Computed values

hcp Zn in P63/mmc; PBE+D4; density of states within about 0.4 eV of the Fermi level: 0.210 states/eV per atom
silver indium sulfide (AgInS<sub>2</sub>) in P3m1, Ti<sub>In</sub>, 1/9 substitution; PBE; density of states within about 0.4 eV of the Fermi level: 0.245 states/eV per atom; spin polarisation near the Fermi level: 11.98 %; net spin moment of the cell: 0.456 μB; largest spin moment on one atom: 0.298 μB
NaAgSn in P6<sub>3</sub>/mmc, Al<sub>Sn</sub>, 1/12 substitution; PBE+D3(BJ); density of states within about 0.4 eV of the Fermi level: 0.365 states/eV per atom
Ru<sub>2</sub>CoSn in Fm-3m, Ag<sub>Ru</sub>, 1/16 substitution; PBE; density of states within about 0.4 eV of the Fermi level: 1.276 states/eV per atom; spin polarisation near the Fermi level: -34.82 %; largest spin moment on one atom: 1.971 μB
ZrNbSn<sub>4</sub>S<sub>6</sub>Se<sub>6</sub> in P3m1; PBE+D3(BJ); density of states within about 0.4 eV of the Fermi level: 0.160 states/eV per atom
RbCd<sub>4</sub>As<sub>3</sub> in R-3m; r2SCAN; density of states within about 0.4 eV of the Fermi level: 0.041 states/eV per atom
W in Im-3m, Nb substituting for W, 12.5% Nb; LAK; density of states within about 0.4 eV of the Fermi level: 0.348 states/eV per atom
TiMoGe<sub>2</sub>Si<sub>2</sub> in C2; LDA; density of states within about 0.4 eV of the Fermi level: 0.401 states/eV per atom
copper gallium oxide (CuGaO<sub>2</sub>), F<sub>O</sub> (site 3 of 4) in a sheet, doped with 25% fluorine; PBE+D3(BJ); density of states within about 0.4 eV of the Fermi level: 0.272 states/eV per atom
SnSi<sub>3</sub>C<sub>2</sub>Ge<sub>2</sub> in Pmm2, ε<sub>biaxial</sub> = +3%, strain plane (001) in the ordered-cell basis; LDA; density of states within about 0.4 eV of the Fermi level: 0.234 states/eV per atom
NbMoS<sub>4</sub> in Cm, Bi<sub>S</sub> (site 1 of 4), 1/24 substitution; r²SCAN+rVV10; density of states within about 0.4 eV of the Fermi level: 0.376 states/eV per atom
Au3Cu in Pm-3m, neutral Au vacancy, 32-atom cell; PBE+D4; density of states within about 0.4 eV of the Fermi level: 0.288 states/eV per atom
SiSn in P3m1, Ge<sub>Si</sub> (next to 4 Si), 1/12 substitution; LDA; density of states within about 0.4 eV of the Fermi level: 0.160 states/eV per atom
Ta<sub>2</sub>WMoN<sub>4</sub> in P-6m2, Va<sub>W</sub><sup>0</sup>, 32 atoms per supercell; PBE; density of states within about 0.4 eV of the Fermi level: 0.369 states/eV per atom
HfWC in P3m1, N substituting for C, 1 in 9; r2SCAN; density of states within about 0.4 eV of the Fermi level: 0.319 states/eV per atom
NbWS<sub>4</sub>, sheet; PBEsol; density of states within about 0.4 eV of the Fermi level: 0.426 states/eV per atom
Ge<sub>3</sub>Sn in P-4m2; r2SCAN; density of states within about 0.4 eV of the Fermi level: 0.038 states/eV per atom
zirconium carbide (ZrC) in P6<sub>3</sub>/mmc, N<sub>C</sub>, 1/16 substitution; PBEsol; density of states within about 0.4 eV of the Fermi level: 0.142 states/eV per atom
Fe2PtNi9 in P4/mmm, Cu substituting for Ni (site 1 of 4), 11.1% Cu; LDA; density of states within about 0.4 eV of the Fermi level: 1.068 states/eV per atom; spin polarisation near the Fermi level: -49.22 %; net spin moment of the cell: 10.29 μB; largest spin moment on one atom: 2.749 μB
TaW<sub>7</sub>N<sub>8</sub> in Pm, Va<sub>W</sub><sup>0</sup> (site 1 of 7), 32 atoms per supercell; AM05; density of states within about 0.4 eV of the Fermi level: 0.374 states/eV per atom
Pt<sub>2</sub>CuAl in P4/mmm, Pb<sub>Al</sub>, 1/8 substitution; LDA; density of states within about 0.4 eV of the Fermi level: 0.211 states/eV per atom
Ga<sub>4</sub>AsBi<sub>3</sub> in Amm2, Se<sub>As</sub>, 1/4 substitution; PBE; density of states within about 0.4 eV of the Fermi level: 0.170 states/eV per atom
Pt<sub>2</sub>Ge in P31m, Sb<sub>Ge</sub> (site 2 of 2), 1/9 substitution; LAK; density of states within about 0.4 eV of the Fermi level: 0.176 states/eV per atom
Sr<sub>5</sub>Al<sub>9</sub> in R-3m; PBEsol; density of states within about 0.4 eV of the Fermi level: 0.461 states/eV per atom
NiAs-type NiBi in P63/mmc; PBEsol; density of states within about 0.4 eV of the Fermi level: 0.615 states/eV per atom
NbVW<sub>2</sub>S<sub>7</sub>Se in Pm; optB88-vdW (remark: doubtful); density of states within about 0.4 eV of the Fermi level: 0.473 states/eV per atom
hafnium ditelluride (HfTe<sub>2</sub>) in P-3m1; r²SCAN+rVV10; density of states within about 0.4 eV of the Fermi level: 0.222 states/eV per atom
Pt2Se3Te in P-3m1, neutral Se interstitial, 36-atom cell; r²SCAN+rVV10; density of states within about 0.4 eV of the Fermi level: 0.279 states/eV per atom
niobium diselenide (NbSe<sub>2</sub>), Bi<sub>Nb</sub> in a sheet, doped with 25% bismuth; PBE (remark: doubtful); density of states within about 0.4 eV of the Fermi level: 0.530 states/eV per atom
AuCdSn<sub>2</sub> in P-3m1, In<sub>Cd</sub>, 1/9 substitution; PBE+D3(BJ); density of states within about 0.4 eV of the Fermi level: 0.355 states/eV per atom
MoPAs in Cm, Mo<sub>i</sub><sup>0</sup>, 36 atoms per supercell; r2SCAN; density of states within about 0.4 eV of the Fermi level: 0.347 states/eV per atom
Ru<sub>2</sub>ClBr<sub>5</sub> in Amm2, S<sub>Br</sub> (site 3 of 3), doped with 20% sulfur; rev-vdW-DF2; density of states within about 0.4 eV of the Fermi level: 0.677 states/eV per atom